crystal; space group; functional; remark; result
Sr4Po3S; No. 221; optB88-vdW; -; "shear sound speed (polycrystalline) 1.970 km s⁻¹; Debye temperature derived from elastic moduli 194.7 K"
Mn2Pt3; No. 139; GGA-PBEsol; not the ground state; "shear sound speed (polycrystalline) 2.087 km s⁻¹; Debye temperature derived from elastic moduli 286.5 K"
Hf3FeRh2; No. 123; GGA-PBEsol; -; "shear sound speed (polycrystalline) 1.768 km s⁻¹; Debye temperature derived from elastic moduli 235.2 K"
HfZr2Co3Zn3In3; No. 44; GGA-PBEsol; -; "shear sound speed (polycrystalline) 2.127 km s⁻¹; Debye temperature derived from elastic moduli 284.4 K"
Zr3Ru3Ir3Al2In; No. 44; MACE-MPA-0 (machine-learned potential); -; "shear sound speed (polycrystalline) 2.700 km s⁻¹; Debye temperature derived from elastic moduli 356.0 K"
Cu2HgBrCl2I; No. 1; PET-OMAD-S (machine-learned potential); -; "shear sound speed (polycrystalline) 1.180 km s⁻¹; Debye temperature derived from elastic moduli 132.2 K"
BaCaCdP2; Cmc21; GGA-PBEsol; -; "shear sound speed (polycrystalline) 2.651 km s⁻¹; Debye temperature derived from elastic moduli 297.0 K"
Hf4Al2Si3Ge; No. 8; PET-OMAD-S (machine-learned potential); -; "shear sound speed (polycrystalline) 2.804 km s⁻¹; Debye temperature derived from elastic moduli 363.5 K"
BaPb2O3; No. 15; GGA-PBEsol; -; "shear sound speed (polycrystalline) 1.484 km s⁻¹; Debye temperature derived from elastic moduli 178.8 K"
ZnHgWO4; No. 9; MACE-MPA-0+D3(BJ) (machine-learned potential); -; "shear sound speed (polycrystalline) 1.815 km s⁻¹; Debye temperature derived from elastic moduli 241.2 K"
NaAuBaTe2; No. 13; optPBE-vdW; -; "shear sound speed (polycrystalline) 1.181 km s⁻¹; Debye temperature derived from elastic moduli 119.2 K"
ScInN2; No. 10; DFT-LDA; -; "shear sound speed (polycrystalline) 4.220 km s⁻¹; Debye temperature derived from elastic moduli 618.6 K"
Al3GaGeO8; Cm; SevenNet-l3i5 (machine-learned potential); -; "shear sound speed (polycrystalline) 4.462 km s⁻¹; Debye temperature derived from elastic moduli 674.6 K"
Hf3InN4; Pm-3m; MACE-MPA-0 (machine-learned potential); -; "shear sound speed (polycrystalline) 2.915 km s⁻¹; Debye temperature derived from elastic moduli 425.5 K"
Cd2SO; No. 8; GGA-PBEsol; -; "shear sound speed (polycrystalline) 1.476 km s⁻¹; Debye temperature derived from elastic moduli 183.3 K"
CdIn2TeSSe2; P1; PET-OMAD-S (machine-learned potential); -; "shear sound speed (polycrystalline) 1.667 km s⁻¹; Debye temperature derived from elastic moduli 179.6 K"
InAl3P2Sb2; No. 35; GGA-PBEsol; -; "shear sound speed (polycrystalline) 2.823 km s⁻¹; Debye temperature derived from elastic moduli 317.8 K"
La2YCu3O6; No. 12; GGA-PBEsol; -; "shear sound speed (polycrystalline) 2.327 km s⁻¹; Debye temperature derived from elastic moduli 305.6 K"
CsK2In2I5; No. 12; PET-MAD-S 1.6 (machine-learned potential); -; "shear sound speed (polycrystalline) 1.169 km s⁻¹; Debye temperature derived from elastic moduli 108.1 K"
TiGeN2O; No. 9; MACE-MPA-0 (machine-learned potential); -; "shear sound speed (polycrystalline) 3.068 km s⁻¹; Debye temperature derived from elastic moduli 404.4 K"
Sr2Mo4Si3GeC2; I4mm; MACE-MPA-0 (machine-learned potential); -; "shear sound speed (polycrystalline) 3.311 km s⁻¹; Debye temperature derived from elastic moduli 428.1 K"
FrRuCl2F4; No. 2; r²SCAN; not the ground state; "shear sound speed (polycrystalline) 1.141 km s⁻¹; Debye temperature derived from elastic moduli 134.3 K"
Ag4ICl3; Pm-3m; GGA-PBEsol; -; "shear sound speed (polycrystalline) 1.283 km s⁻¹; Debye temperature derived from elastic moduli 154.4 K"
AlInWO6; P312; DFT-LDA; -; "shear sound speed (polycrystalline) 4.218 km s⁻¹; Debye temperature derived from elastic moduli 641.6 K; hole conductivity effective mass (directional harmonic mean) 0.906 mₑ"